Computed values

r2SCAN+rVV10 gives cubic La6FeBi2 (space group Fm-3m, cubic) a shear modulus G of 15.2 GPa, an E of 40.6 GPa, a Poisson's coefficient ν of 0.34, a crystallographic density D_x of 7.88 g cm⁻³, a bulk modulus of elasticity of 42.2 GPa and a universal anisotropy index A^U of 0.67.
r²SCAN predicts that monoclinic La2NiAu (space group P2_1/m, monoclinic) has a Bader volume averaged over La sites of 24.0 Å³, a Bader volume averaged over Ni sites of 23.3 Å³ and a Bader volume averaged over Au sites of 30.7 Å³.
r²SCAN predicts that monoclinic celsian BaAl2Si2O8 has a r2SCAN band gap before spin-orbit correction of 5.53 eV.
r2SCAN+rVV10 gives orthorhombic Au2GeS3 (space group Cmc2_1, orthorhombic) an E_form of -0.18 eV/atom.
r²SCAN gives orthorhombic TiAg2Zn4 (space group Cmmm, orthorhombic) a resistivity–mean free path product along the worst axis of 15.5 ×10⁻¹⁶ Ω m² and a charge-current spin polarization P_j of -11 %.
r²SCAN predicts that fluorite PaO2 has a n(Pa 6d) per atom summed over filled states of 1.5, a DOS-weighted average of E − E_F over occupied Pa 6d states of -7.06 eV, a n(Pa 5f) per atom summed over filled states of 1.7, a DOS-weighted average of E − E_F over occupied Pa 5f states of -3.00 eV, a n(O 2p) per atom summed over filled states of 4.6 and a DOS-weighted average of E − E_F over occupied O 2p states of -6.27 eV.
r2SCAN+rVV10 gives C8H4Cu3N7 (space group C2/c) an elastic modulus c44 of 21.3 GPa, an elastic modulus c55 of 27.7 GPa, an elastic modulus c66 of 10.3 GPa, an elastic modulus c15 of 10.5 GPa, an elastic modulus c25 of 8.1 GPa and an elastic modulus c35 of 6.3 GPa.
HSE06 predicts that Sc6ReO12 (space group R-3) has a calculated band gap E_g of 1.75 eV.
r²SCAN predicts that monoclinic CaLa6Zn2 (space group C2/m, monoclinic) has an E_form of -0.15 eV/atom.
r²SCAN gives cubic Y12Ni6Au (space group Im-3, cubic) a DOS(E_F) of 1.04 per eV per atom.
r²SCAN predicts that HfAuSi (space group Cmcm) has an electronic density of states N(E_F) with SO coupling of 0.37 per eV per atom.
r²SCAN gives Zr4BiAs2P (space group P-6m2) a perceptual lightness L* of 77, an a* of 1, a CIE 1976 b* coordinate of 7 and a CIE 1976 a,b chroma of 7.
r²SCAN gives tetragonal ScCr2B2 (space group I4/mmm, tetragonal) a bulk elastic modulus of 225 GPa.
HSE06 predicts that Be2Si2As3P (space group C2) has a calculated E_g (direct) of 1.67 eV and a calculated band gap with SOC of 1.53 eV.
r²SCAN predicts that tetragonal FeNi2AuN (space group P4/mmm, tetragonal) has a Bader volume averaged over Fe sites of 9.3 Å³, a Bader volume averaged over Ni sites of 9.9 Å³, a Bader volume averaged over Au sites of 19.2 Å³ and a Bader volume averaged over N sites of 8.3 Å³.
r2SCAN+rVV10 gives monoclinic C17H16O2 (space group P2_1, monoclinic) a Bader volume averaged over C sites of 10.0 Å³, a Bader volume averaged over H sites of 6.2 Å³ and a Bader volume averaged over O sites of 16.6 Å³.